First-principles data

rev-vdW-DF2 gives *WI₄ → *WI₃ + *I on t-WSi₂(112) (tetragonal phase, Si-terminated) (remark: the surface itself rearranges) a transition-state W–I bond length for the bond being broken of 3.39 Å, a magnitude of the TS imaginary frequency with the slab atoms held fixed of 35 1/cm, a Bader charge on the adsorbate in the transition state (net) of -0.88 e and a ΔZPE‡ (forward) of 0.00 eV.